Q: What does r2SCAN meta-GGA give for a neutral Hg-on-I antisite in Cu2HgI4 (space group P-42m) (28-atom cell)?
A: The average displacement of first-nearest-neighbor atoms away from the defect site is 0.084 Å and the displacement d_max of the most displaced host atom is 0.645 Å.

Task: estimate the HSE06 hybrid DFT result for a neutral Ge vacancy defect in α-cristobalite germania (space group P41212, tetragonal) (24-atom supercell).
Answer: average displacement of first-nearest-neighbor atoms away from the defect site -0.387 Å and displacement d_max of the most displaced host atom 0.704 Å

Q: What does r2SCAN meta-GGA give for a neutral Ru vacancy defect in Ru2O5 (space group C2/m, monoclinic) (28-atom supercell)?
A: The average displacement of first-nearest-neighbor atoms away from the defect site is 0.194 Å and the displacement d_max of the most displaced host atom is 0.498 Å.

Q: What does r2SCAN meta-GGA give for a neutral Zn vacancy defect (site 3 of 3) in Mg4CdZn3O8 (space group Pm, monoclinic) (32-atom supercell)?
A: The average displacement of first-nearest-neighbor atoms away from the defect site is 0.197 Å and the displacement d_max of the most displaced host atom is 0.306 Å.

Q: What does r2SCAN meta-GGA give for a neutral Ca vacancy defect in CaRuIrSi2 (space group I-4m2, tetragonal) (25-atom supercell)?
A: The average displacement of first-nearest-neighbor atoms away from the defect site is -0.004 Å and the displacement d_max of the most displaced host atom is 0.017 Å.

Task: estimate the r2SCAN meta-GGA result for a neutral Ga vacancy defect (next to 3 N and 1 P) in Ga6N2P3As (space group P3m1, trigonal) (48-atom supercell).
Answer: average displacement of first-nearest-neighbor atoms away from the defect site 0.217 Å and displacement d_max of the most displaced host atom 0.407 Å

Q: What does r2SCAN meta-GGA give for neutral antisite Al on the Ga sublattice (site 1 of 3) in Ga3Al3N5P (space group Cm, monoclinic) (36-atom supercell)?
A: The average displacement of first-nearest-neighbor atoms away from the defect site is -0.042 Å and the displacement d_max of the most displaced host atom is 0.053 Å.

Task: estimate the r2SCAN meta-GGA result for a neutral Zn vacancy defect (site 4 of 4) in MgCdZn4Te6 (space group P1, triclinic) (36-atom supercell).
Answer: average displacement of first-nearest-neighbor atoms away from the defect site -0.125 Å and displacement d_max of the most displaced host atom 0.189 Å

Q: What does r2SCAN meta-GGA give for neutral antisite S on the Te sublattice (next to 4 Hg) in CdHg3S2Te2 (space group Amm2, orthorhombic) (32-atom supercell)?
A: The average displacement of first-nearest-neighbor atoms away from the defect site is -0.202 Å and the displacement d_max of the most displaced host atom is 0.212 Å.

Task: estimate the r2SCAN meta-GGA result for a neutral O vacancy defect (site 9 of 9) in YZr4O9 (space group P1, triclinic) (28-atom supercell).
Answer: average displacement of first-nearest-neighbor atoms away from the defect site -0.146 Å and displacement d_max of the most displaced host atom 0.411 Å

Task: estimate the r2SCAN meta-GGA result for a neutral Sb vacancy defect (site 2 of 3) in GaAl5As3Sb3 (space group Pm, monoclinic) (24-atom supercell).
Answer: average displacement of first-nearest-neighbor atoms away from the defect site -0.211 Å and displacement d_max of the most displaced host atom 0.692 Å

Q: What does r2SCAN meta-GGA give for neutral antisite P on the Co sublattice in dittmarite-type KH2CoPO5 (40-atom supercell)?
A: The average displacement of first-nearest-neighbor atoms away from the defect site is 0.131 Å and the displacement d_max of the most displaced host atom is 0.888 Å.

Task: estimate the r2SCAN meta-GGA result for a neutral Ta vacancy defect (site 2 of 5) in Ta5Nb3C4 (space group Cm, monoclinic) (36-atom supercell).
Answer: average displacement of first-nearest-neighbor atoms away from the defect site 0.083 Å and displacement d_max of the most displaced host atom 0.092 Å

Task: estimate the r2SCAN meta-GGA result for neutral antisite Mg on the Al sublattice in MgLuAlO4 (space group R3m, rhombohedral) (28-atom supercell).
Answer: average displacement of first-nearest-neighbor atoms away from the defect site 0.132 Å and displacement d_max of the most displaced host atom 0.177 Å

Task: estimate the r2SCAN meta-GGA result for neutral antisite Cu on the Co sublattice (next to 6 Co, 4 Cu and 2 Ni) in Co4NiCu3 (space group R-3m, rhombohedral) (32-atom supercell).
Answer: average displacement of first-nearest-neighbor atoms away from the defect site 0.010 Å and displacement d_max of the most displaced host atom 0.038 Å

Q: What does HSE06 hybrid DFT give for a neutral Al vacancy defect (site 1 of 4) in BaAl4Se7 (space group Pc, monoclinic) (24-atom supercell)?
A: The average displacement of first-nearest-neighbor atoms away from the defect site is -0.332 Å and the displacement d_max of the most displaced host atom is 1.284 Å.